Computed values

With r2SCAN, we obtain for the (010) surface of Sc6Zr2N [C2/c] (ending in 4 Sc over Sc2Zr2N) a vertical relaxation of surface scandium (negative towards the centre of the slab) of -0.04 angstrom.
Calculations on the (011) surface of WMn2B4 [Immm] (ending in half a plane of W over Mn) with r2SCAN yield a vertical relaxation of surface tungsten (negative towards the centre of the slab) of -0.23 angstrom.
With r2SCAN, we obtain for the (100) facet of SnIrS [P2_1/c, no. 14] (S termination above Ir) a vertical relaxation of surface sulfur (negative towards the centre of the slab) of -0.15 angstrom.
Calculations on the (001) facet of anti-Ruddlesden-Popper Ba4Bi2O (Ba termination above Bi) with r²SCAN+rVV10 yield a vertical relaxation of surface barium (negative towards the centre of the slab) of 0.00 angstrom.
Calculations on the (110) facet of Ca2Rh3O8 [C2/m, no. 12] (O termination above O and Ca) with r2SCAN yield a vertical relaxation of surface oxygen (negative towards the centre of the slab) of -0.04 angstrom.
With r2SCAN, we obtain for the (001) facet of Chinese blue (BaCuSi4O10) (half a plane of Ba termination above CuO4) a vertical relaxation of surface barium (negative towards the centre of the slab) of -0.57 angstrom.
Calculations on the (110) surface of ErCd3 [Cmcm] (ending in Cd over Cd and Cd) with r2SCAN yield a vertical relaxation of surface cadmium (negative towards the centre of the slab) of -0.18 angstrom.
Calculations on the (010) facet of BaLaAuTe3 [Cmcm, no. 63] (Ba termination above 2 Te) with r²SCAN+rVV10 yield a vertical relaxation of surface barium (negative towards the centre of the slab) of -0.63 angstrom.
With r2SCAN, we obtain for the (0001) surface of SrAl2Si2 [P-3m1] (ending in Al over Si) a vertical relaxation of surface aluminum (negative towards the centre of the slab) of -0.19 angstrom.
With r2SCAN, we obtain for the (100) facet of CaGe(PO4)2 [C2/c, no. 15] (half a plane of Ca termination above O) a vertical relaxation of surface calcium (negative towards the centre of the slab) of -0.34 angstrom.
Calculations on the (10-10) facet of Zr3C2S [P6_3/mmc, no. 194] (0.5 S (out of ZrS) termination above Zr (out of ZrC), C (out of ZrC), ZrS0.5 (out of ZrS) and ZrC) with r2SCAN yield a vertical relaxation of surface sulfur (negative towards the centre of the slab) of 0.04 angstrom.
With r2SCAN, we obtain for the (10-10) facet of Sc2Al [P6_3/mmc, no. 194] (half a plane of Sc termination above ScAl) a vertical relaxation of surface scandium (negative towards the centre of the slab) of -0.34 angstrom.
Calculations on the (110) facet of Y2Sc2O [P4/mmm, no. 123] (half a plane of Sc2O termination above 2 Y) with r2SCAN yield a vertical relaxation of surface scandium (negative towards the centre of the slab) of -0.05 angstrom and a vertical relaxation of surface oxygen (negative towards the centre of the slab) of -0.25 angstrom.
Calculations on the (011) facet of Dy2Ni2Al [Immm, no. 71] (Dy termination above Ni) with r2SCAN yield a vertical relaxation of surface dysprosium (negative towards the centre of the slab) of 0.05 angstrom.
With r2SCAN, we obtain for the (101) facet of Fe5Si2B [I4/mcm, no. 140] (Fe termination above Si) a vertical relaxation of surface iron (negative towards the centre of the slab) of -0.20 angstrom.
With r2SCAN, we obtain for the (001) facet of PrY3S6 [P2_1/m, no. 11] (S termination above YS) a vertical relaxation of surface sulfur (negative towards the centre of the slab) of 0.11 angstrom.
With r2SCAN, we obtain for the (100) facet of BaLaSi2 [Cmcm, no. 63] (BaLaSi2 termination above BaLaSi2) a vertical relaxation of surface silicon (negative towards the centre of the slab) of -0.18 angstrom and a vertical relaxation of surface lanthanum (negative towards the centre of the slab) of -0.19 angstrom.
Calculations on the (10-12) facet of EuAuAs [P6_3/mmc, no. 194] (AuAs termination above 2 Eu) with r2SCAN yield a vertical relaxation of surface arsenic (negative towards the centre of the slab) of -0.11 angstrom and a vertical relaxation of surface gold (negative towards the centre of the slab) of -0.32 angstrom.
With r2SCAN, we obtain for the (101) surface of Ba5SrAu5 [C2/m] (ending in Ba5SrAu5 over Ba5SrAu5) a vertical relaxation of surface gold (negative towards the centre of the slab) of -0.03 angstrom and a vertical relaxation of surface strontium (negative towards the centre of the slab) of -0.21 angstrom.
With r2SCAN, we obtain for the (001) facet of BaAg2Sn2 [I4/mmm, no. 139] (half a plane of Ba termination above Sn) a vertical relaxation of surface barium (negative towards the centre of the slab) of -0.47 angstrom.
Calculations on the (001) facet of K2SmP2S7 [C2, no. 5] (K termination above S) with r²SCAN+rVV10 yield a vertical relaxation of surface potassium (negative towards the centre of the slab) of -0.01 angstrom.
With r2SCAN, we obtain for the (101) facet of SrNiGe [Pnma, no. 62] (Sr termination above Ge) a vertical relaxation of surface strontium (negative towards the centre of the slab) of -0.28 angstrom.
Calculations on the (001) facet of Cu2RuO5 [C2/m, no. 12] (O termination above Ru) with r2SCAN yield a vertical relaxation of surface oxygen (negative towards the centre of the slab) of 0.06 angstrom.
With r2SCAN, we obtain for the (2-1-14) facet of MgInGaF6 [P312, no. 149] (MgInGaF6 termination above MgInGaF6) a vertical relaxation of surface indium (negative towards the centre of the slab) of -0.31 angstrom, a vertical relaxation of surface gallium (negative towards the centre of the slab) of -0.43 angstrom and a vertical relaxation of surface magnesium (negative towards the centre of the slab) of -0.57 angstrom.